DFT results

1. the reaction O2* → 2 O* on Ru(0001) precovered with 5.9 C2H5 per nm², 1.02 nm² cell: harmonic transition-state theory on rev-vdW-DF2 (remark: this method missed its lab check on clean surfaces' barriers; an adsorbed state may be short-lived; no saddle was found on the path) log10 of the forward rate constant in s⁻¹ (200 °C) 12.7, log10 of the forward rate constant in s⁻¹ (300 °C) 12.8, log10 of the forward rate constant in s⁻¹ (400 °C) 12.9
2. SiH<sub>3</sub>N(CH<sub>3</sub>)<sub>2</sub>* dissociation to SiH<sub>2</sub>N(CH<sub>3</sub>)<sub>2</sub>* + H* on Si-terminated RhSi(011), a MnP-type structure indexed with b < a < c: harmonic transition-state theory on optB88-vdW//rev-vdW-DF2 (remark: the same calculation in rev-vdW-DF2 missed its lab check on barriers; it probably has a faster way to split) log10 of the forward rate constant in s⁻¹ (200 °C) 12.7, log10 of the forward rate constant in s⁻¹ (300 °C) 12.8, log10 of the forward rate constant in s⁻¹ (400 °C) 12.8, log10 of the backward rate constant in s⁻¹ (300 °C, per site at unit coverages) 5.4, log10 of the reaction probability per collision from the gas (300 °C) 0.0
3. reaction SiH4* + Cl* → SiH3* + HCl* on Mo/Si-terminated tetragonal MoSi2(110): harmonic transition-state theory on optB88-vdW//rev-vdW-DF2 (remark: the same calculation in rev-vdW-DF2 missed its lab check on barriers) log10 of the forward rate constant in s⁻¹ (200 °C, per site at unit coverages) 0.0, log10 of the forward rate constant in s⁻¹ (300 °C, per site at unit coverages) 2.2, log10 of the forward rate constant in s⁻¹ (400 °C, per site at unit coverages) 3.7, log10 of the backward rate constant in s⁻¹ (300 °C, per site at unit coverages) 12.6
4. decomposition of adsorbed CH<sub>2</sub>CCC to adsorbed CH<sub>2</sub>C and adsorbed C2 on Ni/Si-terminated NiSi(111): harmonic transition-state theory on optB88-vdW//rev-vdW-DF2 (remark: the same calculation in rev-vdW-DF2 missed its lab check on barriers; the surface itself rearranges; the barrier may be far too high, as the path may not begin at the reactant's lowest pose) log10 of the forward rate constant in s⁻¹ (200 °C) -6.1, log10 of the forward rate constant in s⁻¹ (300 °C) -2.6, log10 of the forward rate constant in s⁻¹ (400 °C) 0.0, log10 of the backward rate constant in s⁻¹ (300 °C, per site at unit coverages) 1.4
5. Rh(C<sub>2</sub>H<sub>4</sub>)(ads) → Rh(ads) + C<sub>2</sub>H<sub>4</sub>(ads) on Rh(211): harmonic transition-state theory on RPBE//rev-vdW-DF2 (remark: the saddle is mainly another motion than the bond's breaking) log10 of the forward rate constant in s⁻¹ (200 °C) 4.9, log10 of the forward rate constant in s⁻¹ (300 °C) 6.2, log10 of the forward rate constant in s⁻¹ (400 °C) 7.1, log10 of the backward rate constant in s⁻¹ (300 °C, per site at unit coverages) 7.5
6. AlH<sub>2</sub>Cl(a) → AlHCl(a) + H(a) on the Al-terminated (110) face of Al<sub>3</sub>Ta: harmonic transition-state theory on RPBE//rev-vdW-DF2 log10 of the forward rate constant in s⁻¹ (200 °C) 6.6, log10 of the forward rate constant in s⁻¹ (300 °C) 7.9, log10 of the forward rate constant in s⁻¹ (400 °C) 8.8, log10 of the reaction probability per collision from the gas (300 °C) 0.0
7. dissociation of adsorbed AlH<sub>3</sub> into adsorbed AlH<sub>2</sub> and H on the Al/Co-terminated CoAl(110) surface: harmonic transition-state theory on r²SCAN+rVV10//rev-vdW-DF2 (remark: the same calculation in rev-vdW-DF2 missed its lab check on barriers; the slab's lower magnetic state isn't used) log10 of the forward rate constant in s⁻¹ (200 °C) 13.0, log10 of the forward rate constant in s⁻¹ (300 °C) 13.1, log10 of the forward rate constant in s⁻¹ (400 °C) 13.1, log10 of the backward rate constant in s⁻¹ (300 °C, per site at unit coverages) 11.9, log10 of the reaction probability per collision from the gas (300 °C) 0.0
8. AlH(CH<sub>3</sub>)(a) → Al(CH<sub>3</sub>)(a) + H(a) on the Al-terminated (110) face of Al<sub>3</sub>Ti: harmonic transition-state theory on rev-vdW-DF2 (remark: this method missed its lab check on barriers) log10 of the forward rate constant in s⁻¹ (200 °C) 10.8, log10 of the forward rate constant in s⁻¹ (300 °C) 11.3, log10 of the forward rate constant in s⁻¹ (400 °C) 11.6, log10 of the backward rate constant in s⁻¹ (300 °C, per site at unit coverages) 11.0
9. Al(CH<sub>3</sub>CH(CH<sub>3</sub>)O)I* → Al(CH<sub>3</sub>CH(CH<sub>3</sub>)O)* + I* on the Al-terminated γ-TiAl(110) surface: harmonic transition-state theory on optB88-vdW//rev-vdW-DF2 (remark: the same calculation in rev-vdW-DF2 missed its lab check on barriers) log10 of the forward rate constant in s⁻¹ (200 °C) 5.4, log10 of the forward rate constant in s⁻¹ (300 °C) 6.7, log10 of the forward rate constant in s⁻¹ (400 °C) 7.6, log10 of the backward rate constant in s⁻¹ (300 °C, per site at unit coverages) 12.1
10. the reaction Co(EtCp)2* → Co(cyclo[C(CHCH3)CHCHCHCH])(EtCp)* + H* on Si-terminated CoSi2(111): harmonic transition-state theory on rev-vdW-DF2 (remark: this method missed its lab check on barriers; the barrier may be too low, as DFT didn't follow the whole path) log10 of the forward rate constant in s⁻¹ (200 °C) 0.9, log10 of the forward rate constant in s⁻¹ (300 °C) 2.9, log10 of the forward rate constant in s⁻¹ (400 °C) 4.4, log10 of the backward rate constant in s⁻¹ (300 °C, per site at unit coverages) 2.7, log10 of the reaction probability per collision from the gas (300 °C) -1.2
11. the reaction Al(CH3)2ClI* + Cu* → Al(CH3)ClI* + Cu(CH3)* on Al-terminated θ-CuAl2(001): harmonic transition-state theory on r²SCAN+rVV10//rev-vdW-DF2 (remark: the same calculation in rev-vdW-DF2 missed its lab check on barriers; the surface itself rearranges; the path may rise further; only an estimate, as no saddle converged) log10 of the forward rate constant in s⁻¹ (200 °C, per site at unit coverages) 7.0, log10 of the forward rate constant in s⁻¹ (300 °C, per site at unit coverages) 7.9, log10 of the forward rate constant in s⁻¹ (400 °C, per site at unit coverages) 8.5
12. *Al(CH3)2Cl + *RuCl4 → *Al(CH3)2Cl2 + *RuCl3 on Al-terminated RuAl(100): harmonic transition-state theory on optB88-vdW//rev-vdW-DF2 (remark: the same calculation in rev-vdW-DF2 missed its lab check on barriers; close to its periodic image, so may depend on the cell's size; further bonds break past the saddle) log10 of the forward rate constant in s⁻¹ (200 °C, per site at unit coverages) 4.4, log10 of the forward rate constant in s⁻¹ (300 °C, per site at unit coverages) 5.7, log10 of the forward rate constant in s⁻¹ (400 °C, per site at unit coverages) 6.6
13. surface reaction COOH(a) → CO(a) + OH(a) on (Sc,Si)-terminated ScSi(010) in the c < a < b axis convention: harmonic transition-state theory on r²SCAN+rVV10//rev-vdW-DF2 (remark: the same calculation in rev-vdW-DF2 missed its lab check on barriers; the program warned about an electronic state; the saddle is mainly another motion than the bond's breaking) log10 of the forward rate constant in s⁻¹ (200 °C) 9.5, log10 of the forward rate constant in s⁻¹ (300 °C) 10.1, log10 of the forward rate constant in s⁻¹ (400 °C) 10.6, log10 of the backward rate constant in s⁻¹ (300 °C, per site at unit coverages) -2.1
14. Al(CH<sub>3</sub>CH(CH<sub>2</sub>)CH<sub>3</sub>)2(Cp)* → Al(CH<sub>3</sub>CH(CH<sub>2</sub>)CH<sub>3</sub>)(Cp)* + CH<sub>3</sub>CH(CH<sub>2</sub>)CH<sub>3</sub>* on the Al/Ir-terminated IrAl(110) surface: harmonic transition-state theory on RPBE//rev-vdW-DF2 log10 of the forward rate constant in s⁻¹ (200 °C) 9.9, log10 of the forward rate constant in s⁻¹ (300 °C) 10.4, log10 of the forward rate constant in s⁻¹ (400 °C) 10.8, log10 of the backward rate constant in s⁻¹ (300 °C, per site at unit coverages) 3.7, log10 of the reaction probability per collision from the gas (300 °C) -4.5
15. reaction Sc(Me-amd)* → Sc* + Me-amd* on Al/Sc-terminated Al3Sc(111), Me-amd: N,N'-dimethylacetamidinate: harmonic transition-state theory on rev-vdW-DF2 (remark: this method missed its lab check on barriers) log10 of the forward rate constant in s⁻¹ (200 °C) -6.9, log10 of the forward rate constant in s⁻¹ (300 °C) -3.7, log10 of the forward rate constant in s⁻¹ (400 °C) -1.4, log10 of the backward rate constant in s⁻¹ (300 °C, per site at unit coverages) 6.8
16. bond-breaking step CH<sub>3</sub>OH* → CH<sub>2</sub>OH* + H* on bromine-precovered molybdenum (110), 6.2 Br nm⁻², in-plane cell area 1.12 nm²: harmonic transition-state theory on r²SCAN+rVV10//rev-vdW-DF2 (remark: the same calculation in rev-vdW-DF2 missed its lab check on clean surfaces' barriers) log10 of the forward rate constant in s⁻¹ (200 °C) 2.7, log10 of the forward rate constant in s⁻¹ (300 °C) 4.3, log10 of the forward rate constant in s⁻¹ (400 °C) 5.5, log10 of the backward rate constant in s⁻¹ (300 °C, per site at unit coverages) 3.2
17. dissociation of adsorbed SiCl<sub>4</sub> into adsorbed SiCl<sub>3</sub> and Cl on Ir(111): harmonic transition-state theory on optB88-vdW//rev-vdW-DF2 (remark: the same calculation in rev-vdW-DF2 missed its lab check on barriers; the saddle is mainly another motion than the bond's breaking) log10 of the forward rate constant in s⁻¹ (200 °C) 5.4, log10 of the forward rate constant in s⁻¹ (300 °C) 6.6, log10 of the forward rate constant in s⁻¹ (400 °C) 7.4, log10 of the backward rate constant in s⁻¹ (300 °C, per site at unit coverages) -4.8, log10 of the reaction probability per collision from the gas (300 °C) -4.3
18. cyclo[CH(SiH)CHCHCHCH](ads) → C5H5(ads) + SiH(ads) over Si-terminated TaSi<sub>2</sub> (10-12): harmonic transition-state theory on optB88-vdW//rev-vdW-DF2 (remark: the same calculation in rev-vdW-DF2 missed its lab check on barriers) log10 of the forward rate constant in s⁻¹ (200 °C) 7.6, log10 of the forward rate constant in s⁻¹ (300 °C) 8.8, log10 of the forward rate constant in s⁻¹ (400 °C) 9.7, log10 of the backward rate constant in s⁻¹ (300 °C, per site at unit coverages) 8.3
19. the reaction CH3CHCHC(CH3)O* → CH3CCHC(CH3)O* + H* on Al/Rh-terminated RhAl(110): harmonic transition-state theory on optB88-vdW//rev-vdW-DF2 (remark: the same calculation in rev-vdW-DF2 missed its lab check on barriers) log10 of the forward rate constant in s⁻¹ (200 °C) 4.9, log10 of the forward rate constant in s⁻¹ (300 °C) 6.4, log10 of the forward rate constant in s⁻¹ (400 °C) 7.5, log10 of the backward rate constant in s⁻¹ (300 °C, per site at unit coverages) 7.9, log10 of the reaction probability per collision from the gas (300 °C) 0.0
20. the reaction CCCC* → CCC* + C* on Si-terminated IrSi(011) (axes b < a < c): harmonic transition-state theory on r²SCAN+rVV10//rev-vdW-DF2 (remark: the same calculation in rev-vdW-DF2 missed its lab check on barriers; the barrier may be too low, as DFT didn't follow the whole path) log10 of the forward rate constant in s⁻¹ (200 °C) -7.2, log10 of the forward rate constant in s⁻¹ (300 °C) -3.8, log10 of the forward rate constant in s⁻¹ (400 °C) -1.4, log10 of the backward rate constant in s⁻¹ (300 °C, per site at unit coverages) 4.8